DFT results

[HISS] an interstitial O2 molecule in amorphous InGaZnO4 of low density (4.75 g/cm³), at a site beside a void where it rests at charge 0 as a triplet O2 molecule, with O bonded to no metal, and O bonded to no metal (remark: a learned potential made the glass; not checked against measurements, and a related check on crystals missed; one site in one model): (0/-2) transition level below the conduction band = 0.61 eV, (0/-1) acceptor level below the conduction band = 0.80 eV, (-1/-2) double acceptor level below the conduction band = 0.42 eV
[DD-PBE0] peroxide O-O dimer (self-trapped holes, defect charge +2) in amorphous In-Ga-O (3:1 In:Ga), within a few Å of an O site at E_V, initially d(O–Ga) = 1.81 Å and d(O–In) = 2.08, 2.09 Å (remark: a learned potential made the glass; not checked against measurements, and a related check on crystals missed; one site in one model): (+2/0) transition level below the conduction band = 1.61 eV, (+2/0) transition level above the valence band = 1.39 eV